* SnIrSe (space group P2₁/c, No. 14): optB86b-vdW net spin moment 0.00 μB per atom
* Ca5Sn2As6 (space group Pbam): r2SCAN meta-GGA net spin moment 0.00 μB per atom
* AgCd₂GaS₄ (space group P2, No. 3): r2SCAN meta-GGA net spin moment 0.00 μB per atom
* W₂NCl₉ (space group P2₁/c, No. 14): r2SCAN+rVV10 net spin moment 0.00 μB per atom